Simulation summary

Q: What does rev-vdW-DF2 give for Ru(acac)2(CO)2 adsorbed on Ru(0001) precovered with 7.5 H per nm² (1.59 nm² cell, acac: acetylacetonate)?
A: The max. Ru-C bond length (adsorbate) is 2.08 Å.